zinc-blende GaAs (F-43m), Ga on As's site next to Si on As's site, charge 0, spin 1/2, about C1 symmetry, nucleus: As with 4 Ga at 2.46 to 2.48 Å, 3.82 Å from the atom with the most spin | PBEsol on HSE06 geometries (remark: sensitive to the k-mesh) | ⁷⁵As NQCC: 22.6 MHz | integrated spin magnetization in the atom's Voronoi volume: 0.032 electrons